Computed values

NpRu2Si2 (space group I4/mmm), (100) surface, 6.2 Å film by GGA-PBEsol → calculated band gap 0.00 eV
(110)-oriented Hf2CrIn surface (space group P4/mmm), 4.6 Å film by GGA-PBEsol (remark: doubtful: the cells may be in different spin or electronic states, so their differences needn't come from the stated change) → shortest distance between two atoms 2.501 Å
Ba3CaRu2O9 (space group P63/mmc) by HSE06 hybrid DFT (remark: not the ground state) → energy of formation -2.14 eV/atom
Hf4ZrSe5Te5 (space group P3m1), neutral hafnium vacancy (site 2 of 4), 45-atom cell by r2SCAN+rVV10 → density of states within about 0.4 eV of the Fermi level 0.184 states/eV per atom
Pd3Se (space group P1), neutral palladium vacancy (9-fold site), 32-atom cell, Se-rich by r2SCAN meta-GGA → defect formation energy 0.45 eV
Sr2Pt4Zn3Ga (space group P-4m2), neutral antisite gallium on the zinc sublattice (4-fold site), 30-atom cell, from the pure elements by PET-MAD-S 1.6 (machine-learned potential) → defect formation energy -0.26 eV
(11-20)-oriented Co3NiCu2 surface (space group P-6m2), 6.2 Å film by HSE06 hybrid DFT (remark: doubtful: it includes the strain energy of another functional's geometry) → surface energy 1.40 J/m2
MoSSe (space group R3m), free-standing 2D crystal, 1 layer by rVV10 (remark: doubtful) → hole mass (harmonic mean over directions) 5.025 m_e
(10-10)-oriented La2PtAs2 surface (space group P6_3/mmc), 3.8 Å film by HSE06 hybrid DFT → electron affinity 2.47 eV
Co6BGe2 (space group P-62m), zinc atom occupying a germanium lattice site, 1 in 6 by HSE06 hybrid DFT (remark: doubtful: it includes the strain energy of another functional's geometry) → substitution energy -1.00 eV
(010)-oriented Mg3Se2Te surface (space group Cc), 19.4 Å film by PET-OMat-S (machine-learned potential) → surface energy 0.36 J/m2
ZnMn2SnO6 (space group R3) by r2SCAN meta-GGA → lattice constant a 5.157 Å, lattice constant c 14.02 Å
Mg2VO3 (space group C2/m), neutral antisite vanadium on the magnesium sublattice, 48-atom cell, from the pure elements by GGA-PBEsol → defect formation energy 2.14 eV
NaAlSi (space group P4/nmm), neutral sodium vacancy, 24-atom cell, from the pure elements by PET-OMAD-S (machine-learned potential) → defect formation energy 1.00 eV
(11-20)-oriented RhAl3S6 surface (space group R-3), 9.0 Å film by HSE06 hybrid DFT → surface energy 0.67 J/m2
Eu2OI2 (space group Ibam), sulfur atom occupying an oxygen lattice site, 1 in 6 by GGA-PBEsol → lattice constant a 7.455 Å, lattice constant b 12.36 Å, lattice constant c 6.477 Å, mean distance from the doped site to its 4 nearest neighbours 2.727 Å, change in volume per atom 4.283 %
(001)-oriented Au2Ag8In surface (space group C2/m), 18.7 Å film by AM05 (remark: doubtful: it includes the strain energy of another functional's geometry) → surface energy 1.39 J/m2
mercury sulfide (HgS) (space group Pmmn), (100) surface, 6.3 Å film by HSE06 hybrid DFT → calculated band gap 1.73 eV; vs experimental value: bulk HgS (phase not stated): band gap 2.0 eV (pigment vermilion)
α-nickel molybdate, niobium atom occupying a molybdenum lattice site (site 2 of 2), 25% Nb by HSE06 hybrid DFT → calculated widest gap near the Fermi level 2.593 eV, calculated gap between filled and empty levels 0.740 eV, net spin moment of the cell 7 μB, largest spin moment on one atom 1.736 μB; vs experimental value: undoped NiMoO4 (C2/m): band gap 2.2 eV
Mo3Zn (space group Pm-3n), neutral O interstitial, 32-atom cell, Mo-rich by HSE06 hybrid DFT (remark: doubtful: it includes the strain energy of another functional's geometry) → defect formation energy 0.26 eV
TiRuIrSn (space group I-4m2), neutral antisite ruthenium on the titanium sublattice, 32-atom cell, from the pure elements by AM05 (remark: doubtful: it includes the strain energy of another functional's geometry) → defect formation energy 2.67 eV
(100)-oriented Na2PtS2 surface (space group Cmc2_1), 5.3 Å film by r2SCAN meta-GGA → surface energy 1.24 J/m2
calcium tungstate (CaWO4) (space group I4_1/amd), (100) surface, 11.0 Å film by TASK → calculated band gap 5.52 eV
silver dichromate (Ag2Cr2O7) (space group P-1), lead atom occupying a silver lattice site (5-fold site), 1 in 8 by GGA-PBEsol → net spin moment of the cell 1 μB, largest spin moment on one atom 0.200 μB
(110)-oriented VMnAl2 surface (space group F-43m), 8.3 Å film by GGA-PBEsol (remark: doubtful) → work function 4.64 eV
Hf2ZrTiN4 (space group R-3m) by r2SCAN+rVV10 → energy of formation -1.99 eV/atom
Pr2Pt2In, (100) thin film, about 8 Å thick, with La for the outermost Pr by GGA-PBEsol → density of states within about 0.2 eV of the Fermi level 1.923 states/eV per atom, spin polarisation near the Fermi level 63.71 %, largest spin moment on one atom 1.885 μB
Ta3B2, (101) thin film, about 9 Å thick, with V for the outermost Ta by GGA-PBEsol → calculated band gap 0.00 eV
(100)-oriented Rb2VF2Br4 surface (space group I4/mmm), 11.2 Å film by r2SCAN meta-GGA → ionization energy 6.42 eV
monoclinic lead selenate, neutral lead vacancy, 24-atom cell, from the pure elements by mBEEF (remark: doubtful: it includes the strain energy of another functional's geometry) → defect formation energy 6.75 eV
CuFeI4 (space group C2), neutral copper vacancy, 36-atom cell by GGA-PBEsol → mean outward shift of the defect site's first shell of neighbours -0.017 Å, largest shift of a host atom 0.080 Å
(11-20)-oriented MgS2 surface (space group R-3m), 3.9 Å film by r2SCAN+D4 → electron affinity 3.79 eV